DFT results

Within PBE+U, SrMn4O8 (space group No. 166) is found to have an average volume per atom of 14.4 Å³ per atom. PtAgCu2 (space group No. 123) was studied in revPBE (remark: doubtful: it includes the strain energy of another functional's geometry), where its heat of formation equals -0.01 eV atom⁻¹. In2SeS (space group No. 38) was studied in PET-OMat-S+D3(BJ) (machine-learned potential), where its average volume per atom equals 27.9 Å³ per atom. Within PBE, Ag3CuBr4 (space group No. 166) (lattice fixed to that of Ag3CuCl4) is found to have a nearest-neighbor distance averaged over all atoms of 2.723 Å and an average nearest-neighbor distance at the 6-coordinate Br site of 2.748 Å. Within r2SCAN, SrIn2Ag (space group No. 123) (+3% [100] uniaxial strain, lateral dimensions fixed) is found to have a DOS within ~0.2 eV of E_F of 0.366 states/eV per atom and an average band velocity magnitude at E_F of 6.908 10⁵ m/s. Ge3Sn (space group No. 156) was studied in PBEsol, where its frequency of the lowest Γ-point optical mode (negative values denote imaginary frequencies) equals 39.05 1/cm. Within LAK, CsRbIn2Cl6 (space group No. 216) (remark: doubtful: it includes the strain energy of another functional's geometry) is found to have a heat of formation of -1.80 eV atom⁻¹. B5P3N2 (space group No. 160) was studied in GFN1-xTB (tight binding), where its K_0 equals 225 GPa. W2CO (space group P-6m2) was studied in WC, where its calculated electronic band gap equals 0.00 eV. InGaAlP3 (space group P3m1) (started as P3m1 (form 1)) was studied in SevenNet-0 (machine-learned potential), where its heat of formation equals -0.41 eV atom⁻¹. A sheet of PtTe2 (biaxially strained in plane by +4%) was studied in HSE06@PBE, where its calculated minimum direct band gap equals 0.955 eV. TaCo2P (space group No. 141) was studied in PBE, where its total magnetic moment per atom equals 0.00 Bohr magnetons per atom.